First-principles data

Formula; Symmetry; System; Theory; Remark; Result
reaction Rh(EtCp)(chd)* → Rh(EtCp)* + chd* on Rh(211) precovered with 7.9 NH per nm²; -; 1.78 nm² cell, chd: 1,3-cyclohexadiene; harmonic transition-state theory on optB88-vdW//rev-vdW-DF2; "the same calculation in rev-vdW-DF2 missed its lab check on clean surfaces' barriers; may be too fast, as any rise to the separated fragments isn't counted"; "log10 of the forward rate constant in s⁻¹ at 200 °C 2.5; log10 of the forward rate constant in s⁻¹ at 300 °C 4.1; log10 of the forward rate constant in s⁻¹ at 400 °C 5.2"
N₂ on Si/Ti-terminated Ti₅Si₃(0001); -; -; detailed balance with unit sticking on optB88-vdW//rev-vdW-DF2; "the same calculation in rev-vdW-DF2 missed its lab check on binding energies; the program warned about an electronic state"; "log10(kd/s⁻¹) for desorption at 200 °C -8.4; log10(kd/s⁻¹) for desorption at 300 °C -4.1; log10(kd/s⁻¹) for desorption at 400 °C -1.0"
pristine (010) surface of β-Ga₂O₃; -; ordered monolayer of the carboxylic acid C7H6O2 (R-COOH → RCOO* + H*, R = phenyl, H* on a surface anion), 1.46 molecules per nm², 1 per cell; r2SCAN+rVV10 on rev-vdW-DF2 geometries; "not checked against measurements; the uncoated surface has a lower, rebuilt form"; average reaction energy per adsorbate (uncoated surface and gas as reference, negative = favourable) -3.65 eV
the reaction H2* + I* → HI* + H* on Si-terminated HfSi(210) (axes b < c < a); -; -; r2SCAN+rVV10//rev-vdW-DF2; not checked against measurements; energy change of the surface reaction, each species adsorbed on its own 1.29 eV
(101) face of alpha-cristobalite SiO₂ carrying 4.9 hydroxyls per square nanometre as single silanols; -; "Cl atom (in Cl3HOV; bonded to V; one of 2 alike) of the adsorbed product of the step O-H* + VOCl3 → O-VCl3(OH)*, coverage 0.61 per nm²"; r2SCAN ΔSCF on r2SCAN+rVV10 geometries; "not checked against measurements; the product may have lower forms"; "EB(Cl 2p3/2) − EB(Cl 2p3/2, Cl bonded to V in VOCl₃ gas) -1.69 eV; initial-state contribution to the Cl 2p3/2 core-level shift relative to Cl bonded to V in gas-phase VOCl₃ -0.63 eV; final-state contribution to the Cl 2p3/2 core-level shift relative to Cl bonded to V in gas-phase VOCl₃ -1.06 eV"
cubic BAs; F-43m; C on As's site next to C on As's site, charge 0, Cs symmetry, local vibrational mode: the 3rd highest of 12 found about its light atoms; RPBE at r2SCAN's lattice; "the structure may be metastable in r2SCAN; further local modes may be missing"; vibrational wavenumber in the harmonic approximation using a cell with 64 sites and a single k point 904 cm⁻¹
the gas-phase dissociative ionization e⁻ + LaCl3(CO) → LaCl2(CO)⁺ + Cl + 2 e⁻; -; -; PBE0-D3(BJ)//ωB97X-D3(BJ); not checked against measurements; minimum energy thermochemically required for the reaction at 0 K 11.11 eV
cubic Y₂O₃; -; Si substitutional on Y, on the Y site with 6 O neighbours at a mean 2.28 Å, net spin 0 μB at charge +1 and 1 μB at charge 0; HISS; "one charge is never the lowest (negative U); the host also self-traps holes; such values missed their lab check"; Eem for hole capture at q = 0 (vertical, if radiative) 4.39 eV
bare RuAl(110); -; ordered monolayer of the alcohol C12H26O (R-OH → RO* + ½ H2, R = dodecyl), 3.19 molecules per nm², 2 per cell; optB88-vdW on rev-vdW-DF2 geometries; "not checked against measurements; r2SCAN+rVV10's magnetism here may be an artefact"; average reaction energy per adsorbate (uncoated surface and gas as reference, negative = favourable) -2.36 eV
zinc-blende ZnS(110) at one H₂S per top Zn, of which 1/3 have split into SH and H; -; "surface S atom (bonded to H and Zn; accepting an H bond from N, donating an H bond to S; level with the adsorbate-free surface's top heavy atom) beside reacted SiMe3(NMe2) (turned into C5H16NSi (with H from the slab, with no bond to the surface)), coverage 0.82 per nm²"; HSE06 ΔSCF on r2SCAN+rVV10 geometries; "its lab check passed, but had no case like this; the surface is metastable, as it has a lower form; other products may be lower"; "binding energy Eb of the sulfur 2p3/2 level with respect to the vacuum level of the surface without adsorbates (calibrated to one measured line) 166.56 eV; S 2p3/2 binding energy shift relative to the substrate peak 0.20 eV"
α-Al₂O₃ (0001) (hydroxylated, bridging OH: 15.3 nm⁻²); -; "C atom (in a molecule with no bond to the surface; bonded to 3 H and C; one of 2 alike) of intact adsorbed 3-hexyne, coverage 0.73 per nm²"; PBEsol ΔSCF on r2SCAN+rVV10 geometries; -; binding energy Eb of the carbon 1s level with respect to the vacuum level of the surface without adsorbates (calibrated to one measured line) 289.61 eV
Si; -; C interstitial, net spin 0 μB at charge 0 and 1 μB at charge -1; r2SCAN; such energies were too low in their lab check; "vertical optical transition energy for electron ionization at q = -1 0.21 eV; Eem for hole capture at q = -1 (vertical, if radiative) 0.56 eV; vertical optical ionization energy, hole to the valence band, initial charge state 0 0.76 eV"
oxidation by aqueous H₂O₂ of the Si–Si bond in silicon modeled as a Si(SiH₃)(OH)₂–SiH₃ cluster; -; 4 further explicit waters, etchant at 1 mol/L, an alternative to the lowest path found, multistep oxidation; ωB97M-V/SMD//B3LYP-D4; this method missed its lab check; activation free energy at 25 °C (largest rise from the reactants or any earlier minimum) 104.2 kJ mol⁻¹
reaction HCOOH* → HCO* + OH* on Ru(0001) precovered with 1.9 (MeCp) per nm²; -; 1.59 nm² cell; harmonic transition-state theory on RPBE//rev-vdW-DF2; any barrier to entering the layer is left out; log10 of the reactive sticking probability at 300 °C, assuming no blocking by the layer -8.7
the reaction Ir(hfac)(CO)2(g) + (CH3)2NNH2(g) → Ir(s) + 2 CF3CHO(g) + CH3NCH2(g) + HCN(g) + 2 CO(g) + 1/2 H2(g); -; hfac: hexafluoroacetylacetonate; optB88-vdW//rev-vdW-DF2; this method missed its lab check, putting depositions too far uphill; "ΔEel for the reaction 3.77 eV; Gibbs free energy of reaction at 200 °C and 1 bar partial pressure of each gas -0.32 eV; Gibbs free energy of reaction at 300 °C and 1 bar partial pressure of each gas -1.06 eV; Gibbs free energy of reaction at 400 °C and 1 bar partial pressure of each gas -1.80 eV"
the gas-phase oxidative addition MoI4 + N2H4 → Mo(NH2)2I4; -; -; PW6B95-D3(BJ)//ωB97X-D3(BJ); "the same calculation in ωB97M-V missed its lab check on activation energies; a lower saddle may exist"; relative enthalpy of the triplet transition state for step 1 of 2 at 298 K (separated reactants = 0) -59.8 kJ mol⁻¹
a-In-Ga-O (cation ratio In:Ga = 1:2); -; "O atom (bonded to 3 Ga; 3.14 Å from the defect) at interstitial H (charge +1; as a hydroxyl; nearest metals Ga at 2.5 Å, In at 2.6 Å, Ga at 2.7 Å, Ga at 2.8 Å and In at 3.2 Å)"; HSE06 on r2SCAN geometries; "such values missed their lab check; a learned potential made the glass"; ¹⁷O C_Q 5.62 MHz
4H-SiC; -; complex formed by a N substitutional on C and a vacancy on the Si sublattice, on the hexagonal site of C and the quasi-cubic site of Si, net spin 2 μB at charge -1 and 1 μB at charge -2; HISS; "from an extrapolated curve; such barriers missed their lab check, and real ones can be far lower"; classical e⁻ capture barrier (CCD curve crossing, q_initial = -1) 0.23 eV
otherwise clean GaAs(001)-β2(2×4); -; "reaction PH2* + H* → PH* + H2(g) (elimination from an adsorbed fragment; the group's H leaves with the other site's H) at a threefold atom at the trench's edge and the dimer atom that it bears (Ga-PH2 and As-H), 2.55 nm² cell"; HSE06-D3(BJ)//r2SCAN+rVV10; "not checked against measurements; the path's product lies well above the lowest"; Ea,rev (from adsorbed products) 0.81 eV
amorphous In-Zn oxide (In:Zn = 5:1); -; "O atom (bonded to 4 In; 2.99 Å from the defect) at an O vacancy (charge +2; the missing O was bonded to 3 In; nearest metals In at 2.2 Å, In at 2.4 Å, In at 2.7 Å, Zn at 2.9 Å and In at 3.4 Å)"; r2SCAN; "such values missed their lab check; a learned potential made the glass"; "¹⁷O C_Q 1.70 MHz; EFG asymmetry parameter η 0.58"
alpha-SnO; P4/nmm; H interstitial, charge +1, C1 but nearly Cs symmetry, local vibrational mode: the 3rd highest of 3, a bend or wag of H across its bond to O; r2SCAN; the structure may be metastable in r2SCAN; "deuterium isotopic shift Δν in the harmonic approximation (D substituted for the defect H) -210.8 cm⁻¹; harmonic H/D frequency ratio with the defect's H replaced by D 1.356; change in harmonic vibrational frequency on ¹⁸O labelling of one ¹⁶O lying 0.99 Å from the H of the defect -1.8 cm⁻¹"
anatase (TiO₂); -; Cuᵢ diffusion, path: the lowest for long-range travel, charge +1; HSE06; not checked against measurements; "migration energy ΔEm 0.59 eV; migration volume ΔVm = ∂Em/∂P 1.7 Å3; rate of change of the diffusion barrier with equibiaxial tensile strain in the (001) plane -7 meV/%; smallest signed change in migration barrier per unit tensile strain over all orientations, uniaxial stress along [100] -71 meV/%; (∂Em/∂ε)_max over orientations, uniaxial stress along [100], tension positive 66 meV/%"
amorphous In-Ga-Zn oxide (In:Ga:Zn = 2:3:1); -; O atom (bonded to 2 In, 1 Ga and 1 Zn at 1.85 to 2.26 Å), defect-free, quenched sample 5; r2SCAN with semicore states; "such values missed their lab check; a learned potential made the glass"; ¹⁷O C_Q 3.52 MHz
A-La₂O₃; -; complex formed by an Al substitutional on La and a Si substitutional on La, charge -1, C1 symmetry, local vibrational mode: the highest of 7, mainly a stretch of O-Al; r2SCAN; "its lab check passed, but had no case like this; the structure may be metastable in r2SCAN"; "ν_harm 721 cm⁻¹; ω_harm (defect ²⁸Si → ³⁰Si) 720 cm⁻¹; ω_harm (¹⁶O→¹⁸O, one O at 1.77 Å from defect Al) 709 cm⁻¹"
a-Ga-Zn-O (cation ratio Ga:Zn = 2:1); -; "O atom (bonded to 2 Ga and 1 Zn; 2.53 Å from the defect) at interstitial H (charge +1; as a hydroxyl; nearest metals Ga at 2.3 Å, Ga at 2.4 Å, Ga at 2.6 Å, Zn at 2.6 Å and Zn at 3.0 Å)"; HSE06 on r2SCAN geometries; "such values missed their lab check; a learned potential made the glass"; ¹⁷O C_Q 4.42 MHz
amorphous Ga-Zn oxide (Ga:Zn = 1:5); -; "O atom (bonded to 1 Ga and 3 Zn; 2.77 Å from the defect) at an O vacancy holding two H (charge 0; as two H on metals; the missing O was bonded to 1 Ga and 3 Zn; nearest metals Zn at 1.6 Å, Ga at 2.0 Å, Zn at 2.2 Å, Zn at 2.3 Å and Ga at 3.3 Å)"; r2SCAN; "such values missed their lab check; a learned potential made the glass"; "¹⁷O C_Q 3.01 MHz; EFG asymmetry parameter η 0.41"
monoclinic HfO₂; -; complex formed by a Lu substitutional on Hf and an Y substitutional on Hf, charge -1, spin 1/2, about C1 symmetry, nucleus: O with 2 Hf at 2.00 to 2.09 Å and 1 Lu at 2.16 Å, 2.78 Å from the atom with the most spin; r2SCAN on HSE06 geometries; this charge is never the stable one; "¹⁷O quadrupolar coupling constant CQ 1.28 MHz; spin-up minus spin-down electron count in the atom's Voronoi cell 0.052 electrons"
(110) CuBr; -; reaction Cu* + Br* + Hhfac(g) → Cu(hfac)* + HBr(g) at a top Cu atom (originally bonded to 3 Br), 1.78 nm² cell; rev-vdW-DF2//r2SCAN+rVV10; "not checked against measurements; a state may be metastable; the whole slab distorted, so it may not be the real surface"; ΔE_uptake of the ligand 0.95 eV
gas-phase formation of Hf(CH₃O)₃Cl and HCl from Hf(CH₃O)₂Cl₂ and CH₃OH by protonolysis; -; -; transition-state theory with Eckart tunneling on ωB97M-V//ωB97X-D3(BJ); this method missed its lab check on rates; "log10 of the per-collision reaction probability at 100 °C in the high-pressure limit -6.8; log10 of the per-collision reaction probability at 200 °C in the high-pressure limit -6.5; log10 of the per-collision reaction probability at 300 °C in the high-pressure limit -6.3; log10 of the per-collision reaction probability at 400 °C in the high-pressure limit -6.2"
GaN; -; complex formed by a Fe substitutional on Ga and a S substitutional on N, charge 0, spin 2, about Cs symmetry, nucleus: Ga with 4 N at 1.92 to 1.97 Å, 2.88 Å from the atom with the most spin, mean of 2 alike; r2SCAN on HSE06 geometries; -; "⁶⁹Ga quadrupole coupling constant 4.74 MHz; spin-up minus spin-down electron count in the atom's Voronoi cell 0.004 electrons"
zinc blende GaN with Cr on 8.33% of the cation sites; -; stress-free, one quasi-random Ga44Cr4N48 cell; r2SCAN+rVV10; -; "V per cation 22.68 Å3; spin-only net moment per cell, calculation started from ferromagnetic alignment 12 Bohr magnetons"
amorphous 1:4:1 indium-gallium-zinc oxide; -; "Ga atom (neighbours O at 1.84, 1.86 and 1.89 Å; H at 1.59 Å; nearest metal Ga at 3.06 Å; 1.59 Å from the defect) at an O vacancy holding one H (charge -1; as H on metal; the missing O was bonded to 1 In and 3 Ga; nearest metals Ga at 1.8 Å, Ga at 2.0 Å, In at 2.5 Å, Ga at 2.5 Å and Ga at 3.1 Å)"; HSE06 on r2SCAN geometries; "such values missed their lab check; a learned potential made the glass; metals trap two of the electrons, and in HSE06 such forms are almost never as stable as charge +1; the sign means little, as η is near 1"; "gallium-71 quadrupolar coupling C_Q 8.9 MHz; EFG asymmetry parameter η 0.95"